DFT results

Zn4P2BrCl (I-4); r2SCAN meta-GGA; volume: 22.7 Å³ per atom
ZrW2O8 (zirconium tungstate) (P-3m1); rev-vdW-DF2; formation energy: -2.59 eV per atom
Lu1 S1 Se1 Te2 Y3 (Pm); HSE06 hybrid DFT (remark: doubtful: it includes the strain energy of another functional's geometry); formation energy: -1.76 eV per atom
ruthenium germanide (RuGe2) (P4/mmm); DFT (PBEsol); bulk modulus: 148 GPa
C2 Cl4 N3 P1 (Cmcm), under 2 GPa pressure; HSE06+D3; longest distance from P to its first shell of neighbours: 1.607 Å; change in volume: -13.46 %
Li3Ag2Cu intermetallic (Amm2), under biaxial strain of -3% in the (001) plane; HSE06 hybrid DFT; calculated band gap: 0.00 eV
As1 Ga2 In4 P5 (P3m1); GFN1-xTB (tight binding); bulk modulus: 67 GPa
Ag2 Co1 Cs2 Mg1 S4 (C222); SevenNet-0+D3(BJ) (machine-learned potential); volume: 25.0 Å³ per atom